{"formula": "Sn₂CoMnO₆", "sg": "#146", "case": "(0001) biaxial strain, ε = -1.2%", "xc": "DFT-PBE", "DOS near EF (about ±0.2 eV) [states/eV per atom]": 0.612, "degree of spin polarisation around EF [%]": 97.08, "maximum atom-resolved spin moment [μB]": 4.239}
{"formula": "TaLi₂SbO₆", "sg": "#146", "case": "at a pressure of 6 GPa", "xc": "DFT-PBE", "cell length a [Å]": 5.108, "c [Å]": 13.68, "density [g/cm3]": 6.649, "nearest-neighbor distance averaged over all atoms [Å]": 1.956, "minimum first-shell distance around Sb [Å]": 1.966, "longest Sb–neighbour distance in the first coordination sphere [Å]": 2.014}
{"formula": "β-Si3N4", "sg": "P63/m", "case": "+1% biaxial strain in the (10-10) plane", "xc": "GFN1-xTB (tight binding)", "conduction-band effective mass [m_0]": 1.30, "measured": "Si3N4 (amorphous): electron mass = 0.5 m_e (film, approximate value)"}
{"formula": "WTaN₂", "sg": "#44", "xc": "SCAN", "DOS near EF (about ±0.2 eV) [states/eV per atom]": 0.334, "average Fermi velocity [10⁵ m/s]": 5.582}
{"formula": "Pd3Sn", "sg": "P-6m2", "case": "+2.4% biaxial strain in the (0001) plane, other dimensions held", "xc": "DFT-PBE", "remark": "doubtful", "DOS near EF (about ±0.2 eV) [states/eV per atom]": 0.826}
{"formula": "SnCdO₃", "sg": "#155", "case": "(0001) biaxial strain, ε = +1.5%", "xc": "DFT-PBEsol", "mean atomic volume [Å³/atom]": 13.1}
{"formula": "anti-NiAs-type NbN", "xc": "PET-OMAD-S (machine-learned potential)", "relative energy E_rel vs. the WC-type polymorph [meV/atom]": 168.1}
{"formula": "TiHfCaBaO₆", "sg": "#216", "xc": "DFT-HSE06", "theoretical minimum direct band gap [eV]": 3.987}
{"formula": "hexagonal WO₃", "sg": "#191", "case": "+0.5% uniaxial strain parallel to [11-20]", "xc": "DFT-PBE", "conduction-band effective mass [m_0]": 0.26, "measured": "unstrained WO3 (P21/c): electron mass = 0.9 m_e (298 K, approximate value)"}
{"formula": "Pd8PI", "sg": "P-4", "case": "+1% uniaxial strain along [110]", "xc": "DFT-PBE", "mean atomic volume [Å³/atom]": 16.6}
{"formula": "InAl2P3", "sg": "P3m1", "xc": "DFT-PBEsol", "density [g/cm3]": 3.290, "nearest-neighbor distance averaged over all atoms [Å]": 2.390, "cell length a [Å]": 3.962, "c [Å]": 9.717, "average P-site bond length (4 nearest neighbors) [Å]": 2.429}
{"formula": "SnSiC₂", "sg": "#115", "case": "(001)-plane biaxial strain: +2.4%, cell clamped out of plane", "xc": "DFT-PBE", "remark": "without LO-TO splitting", "ω_max(Γ) [1/cm]": 645}
{"formula": "Pd₂GeSi₂", "sg": "#139", "xc": "MACE-MPA-0 (machine-learned potential)", "remark": "doubtful: it relaxed to a cell whose proportions differ from the given one's by over 8%", "min. optical phonon freq. at Γ (imag. as negative) [1/cm]": -32.54}
{"formula": "Ni₆CoPd", "sg": "#123", "xc": "SevenNet-l3i5 (machine-learned potential)", "bulk modulus B0 [GPa]": 221}
{"formula": "InSc₃N₄", "sg": "#12", "case": "(001) biaxial strain, ε = -1%", "xc": "DFT (LDA)", "conduction-band effective mass [m_0]": 0.45}
{"formula": "MoWS₄", "case": "2D sheet, with the lattice vectors of WMoSe₄", "xc": "DFT-PBE", "remark": "without LO-TO splitting", "ω_max(Γ) [1/cm]": 424}
{"formula": "AuCuSn2", "sg": "P-3m1", "case": "+1.5% uniaxial strain along [1-100]", "xc": "PET-OMAD-S (machine-learned potential)", "mean atomic volume [Å³/atom]": 20.4}
{"formula": "BP", "sg": "#166", "xc": "DFT-PBE", "density [g/cm3]": 2.941, "nearest-neighbor distance averaged over all atoms [Å]": 1.870, "cell length a [Å]": 3.219, "c [Å]": 15.77, "average B-site bond length (4 nearest neighbors) [Å]": 1.917, "measured": "BP (sphalerite, F-43m): density = 2.9 g/cm³ (low-temperature form)"}
{"formula": "NbHf₂TiSi₄", "sg": "#47", "xc": "DFT-PBEsol", "density [g/cm3]": 7.971, "nearest-neighbor distance averaged over all atoms [Å]": 2.619, "cell length a [Å]": 3.709, "b-axis length [Å]": 4.539, "c [Å]": 7.550, "average Nb-site bond length (12 nearest neighbors) [Å]": 2.809}
{"formula": "CoCu₃", "sg": "#123", "xc": "DFT-PBE", "theoretical bandgap energy [eV]": 0.00}
{"formula": "Ti₂P₂As₃Br₃", "sg": "#8", "xc": "PBE+D3(BJ)", "first-shell ⟨d⟩ at the Br site [Å]": 2.811}
{"formula": "NiPtFeRe", "sg": "#47", "xc": "SevenNet-l3i5 (machine-learned potential)", "remark": "not the ground state; doubtful: it relaxed to a cell whose proportions differ from the given one's by over 8%", "heat of formation [eV/atom]": -0.01}
{"formula": "CaBi3", "sg": "Pm-3m", "case": "on the lattice of BaBi3", "xc": "DFT (LDA)", "remark": "doubtful", "DOS near EF (about ±0.2 eV) [states/eV per atom]": 0.476, "average Fermi velocity [10⁵ m/s]": 9.279}
{"formula": "PbGe₃S₄", "sg": "#8", "xc": "DFT-r2SCAN", "theoretical bandgap energy [eV]": 0.67}
{"formula": "Ba2PbP2", "sg": "P-4m2", "xc": "DFT-PBE", "remark": "without LO-TO splitting", "ω_max(Γ) [1/cm]": 186}
{"formula": "NbCaO₂S", "sg": "#123", "xc": "PW91", "DOS near EF (about ±0.2 eV) [states/eV per atom]": 0.271}
{"formula": "tetragonal CsO2", "sg": "I4/mmm", "case": "at 4 GPa", "xc": "DFT-r2SCAN", "remark": "doubtful: two programs disagree under PBEsol", "minimum first-shell distance around O [Å]": 1.337, "longest O–neighbour distance in the first coordination sphere [Å]": 1.337}
{"formula": "AlGa₂As₃", "sg": "#44", "case": "(001) biaxial strain, ε = +4.5%", "xc": "DFT-PBEsol", "longest Al–neighbour distance in the first coordination sphere [Å]": 2.498, "lattice strain Δd/d0 of the (001) planes [%]": -4.557}
{"formula": "SrEuAsI", "sg": "#160", "xc": "DFT-PBEsol", "theoretical bandgap energy [eV]": 0.00}
{"formula": "GaAlN₂", "sg": "#160", "xc": "MACE-MPA-0 (machine-learned potential)", "min. optical phonon freq. at Γ (imag. as negative) [1/cm]": 164.8}
{"formula": "MoSSe", "sg": "#164", "xc": "optB88-vdW", "mean atomic volume [Å³/atom]": 19.8}
{"formula": "Zn₂CdSb₂", "sg": "#164", "xc": "DFT-PBEsol", "DOS near EF (about ±0.2 eV) [states/eV per atom]": 0.239}